We ran HSE06 on TlLaMo2O8 (I-4, #82) and found that its theoretical minimum direct band gap is 3.23 eV.

We ran r2SCAN+rVV10 on CuGaBr4 (P-42c, #112) and found that its cell volume per atom is 27.9 Å3/atom.

When ThRu2P2 (I4/mmm, #139) is calculated with PBEsol with the coupling to phonons, the electronic heat capacity coefficient γel is 6.84 mJ/(mol K²).

When ordered Na0.5Li0.5Cl (P4/mmm, #123) is calculated with r2SCAN, the formation energy is -2.05 eV per atom.

We ran r2SCAN on VSi2 (I4/mmm) and found that its formation energy is -0.39 eV per atom. In experiments on VSi2 (P6222), the formation enthalpy is -125.52 kJ/mol, or -0.43364 eV/atom (298 K).

We ran HSE06 on BaAcAgO3 (Pmmn) and found that its theoretical band gap is 1.75 eV.

When CsRu2P2 (I4/mmm, #139) is calculated with r2SCAN, the electrical resistivity due to phonon scattering at 300 K in the direction of highest conductivity, calculated with r²SCAN is 15.60 μΩ cm.

When Li5MgSi2 (P-4m2, #115) is calculated with PBEsol, the magnetization M is 0.00 μ_B/atom.